{"compound": "La2FeIrPd2Sb4", "space_group": "P4mm", "system": "1 + 1 superlattice", "method": "optB88-vdW", "remark": "doubtful: it includes the strain energy of another functional's geometry", "enthalpy of formation [eV/atom]": -0.60}
{"compound": "AgCe₂CuO₂S₂", "space_group": "P4̄m2, no. 115", "system": "1/1 superlattice", "method": "MACE-MPA-0 (machine-learned potential)", "max. Γ phonon freq. (computed cell) [cm-1]": 377.8}
{"compound": "TaWCo₈Cu₂ intermetallic", "space_group": "P4̄m2, no. 115", "system": "2/2 superlattice", "method": "DFT (r2SCAN)", "volume per atom [Å3/atom]": 11.9}
{"compound": "WNiRh intermetallic", "space_group": "Amm2, no. 38", "system": "1/1 superlattice", "method": "DFT-PBEsol", "enthalpy of formation [eV/atom]": -0.16}
{"compound": "HfRuGe (hafnium ruthenium germanide)", "space_group": "Pnma, no. 62", "method": "r2SCAN+SOC", "electronic DOS in a window of about ±0.4 eV centered on the Fermi energy [states/eV per atom]": 0.349}
{"compound": "Cu₂Ni₂InSb (copper nickel indium antimonide)", "space_group": "Imm2, no. 44", "system": "1/1 superlattice", "method": "LAK", "electronic DOS in a window of about ±0.4 eV centered on the Fermi energy [states/eV per atom]": 0.549}
{"compound": "ZrHfCrSe (zirconium hafnium chromium selenide)", "space_group": "Amm2, no. 38", "system": "1/1 superlattice", "method": "DFT-PBEsol", "electronic DOS in a window of about ±0.4 eV centered on the Fermi energy [states/eV per atom]": 0.751}
{"compound": "MgMnSe₂ (magnesium manganese selenide)", "space_group": "P4/mmm, no. 123", "system": "1/1 superlattice", "method": "DFT (r2SCAN)", "remark": "not the ground state", "net magnetization [μB/atom]": 1.25}
{"compound": "ZrTiTa2V4Ge4", "space_group": "Pmm2", "system": "1 + 1 superlattice", "method": "DFT-PBEsol", "electronic DOS in a window of about ±0.4 eV centered on the Fermi energy [states/eV per atom]": 0.525}
{"compound": "inverse Heusler CoMn₂Si", "method": "MACE-MPA-0 (machine-learned potential)", "enthalpy of formation [eV/atom]": -0.40}
{"compound": "Fe₃AlGe₂ (iron aluminum germanide)", "space_group": "P4/mmm, no. 123", "method": "DFT-PBEsol", "electronic DOS in a window of about ±0.4 eV centered on the Fermi energy [states/eV per atom]": 0.825}
{"compound": "Nb2SeS", "space_group": "Pmm2", "system": "4 + 4 superlattice", "method": "SOGGA", "electronic DOS in a window of about ±0.4 eV centered on the Fermi energy [states/eV per atom]": 0.635}
{"compound": "diiron boride", "space_group": "I4/mcm, no. 140", "method": "DFT-PBEsol", "net magnetization [μB/atom]": 1.09, "expt.": "saturation moment per atom 1.27 μB (0 K, absolute saturation)"}
{"compound": "SrPtSn₂Ge (strontium platinum tin germanide)", "space_group": "I4mm, no. 107", "method": "HSEsol", "computed bandgap [eV]": 0.00}
{"compound": "Sc₂CoNiZn₂ intermetallic", "space_group": "Pmma, no. 51", "system": "1/1 superlattice", "method": "DFT (r2SCAN)", "crystallographic density D_x [g/cm3]": 6.347, "mean distance to the closest neighbouring atom [Å]": 2.599, "unit-cell edge length a [Å]": 5.129, "b lattice parameter [Å]": 5.014, "c-axis length [Å]": 6.883, "Co–neighbour distance averaged over the 12 closest atoms [Å]": 2.704}
{"compound": "CuHg2BSe4", "space_group": "I-4", "method": "PBEsol+D3(BJ)", "volume per atom [Å3/atom]": 21.4}